Within r2SCAN+U, FeGe2SbO8 (space group Pm) is found to have a calculated least direct gap of 1.92 eV.